Calculated properties

1. Q³ α-cristobalite SiO<sub>2</sub>(101) surface (4.9 SiOH nm⁻²), band of the O-H stretch of OH bonded to Hf and Si (one mode per cell) at the reacting site after the step O-H* + Hf(OEt)4 → O-Hf(OEt)3* + EtOH, supercell cross-section 1.6 nm²: rev-vdW-DF2 (remark: such values missed their lab check in r2SCAN+rVV10; the product may have lower forms) harmonic wavenumber 3558 cm-1
2. bare AlN(10-10), band of the antisymmetric Al-N stretch of N bonded to three Al and Si (mixed with the skeletal bend at Al bonded to four N; the higher in wavenumber of 2 such; 2 modes per cell) at the reacting site after the step SiMe3(NMe2) → SiMe3* + NMe2*, 0.9 nm² cell: PBEsol (remark: the product may have lower forms) harmonic wavenumber (intensity-weighted mean) 631 cm-1